Calculations on the reaction HfCl4 → HfCl3* + Cl* at a full inhibitor layer of dichlorodimethylsilane (bound by SiMe2Cl2 + H* → SiC2H6Cl* + HCl; 3.3 per nm²) on amorphous HfO2 with 6.7 OH per nm² (1.19 nm² cell) with r2SCAN+rVV10 (remark: not checked against measurements; one patch of a glass that a learned potential made) yield a reaction energy (from the separated reactants to the adsorbed products) of 0.58 eV.
With rev-vdW-DF2//r2SCAN+rVV10, we obtain for the reaction Mo(PhEt)(PhEt·H)* + H2 → MoH(PhEt)(PhEt·H)* + H* (with that H on an atom that held the fragment, and then MoC16H22 leaves to the gas) on amorphous SiO2 with 4.1 OH per nm², carrying the product of O-H* + Mo(PhEt)2 → O-Mo(PhEt)(PhEt·H)* (1.45 nm² cell) (remark: not checked against measurements; one patch of a glass that a learned potential made; the precursor's own reaction is doubtful; the slab has a lower form) a reaction energy (from the separated reactants to the adsorbed products) of -0.08 eV, a reaction energy (from the separated reactants to the separated products) of 1.19 eV and a desorption energy of the gaseous product of 1.27 eV.